DFT results

With GAM, we obtain for HfTiSnSe2S4 (Cm) (remark: doubtful: it includes the strain energy of another functional's geometry) a mixing enthalpy with respect to Cm HfTiSnS₆ and Cm HfTiSnSe₆ of -25.24 meV atom⁻¹.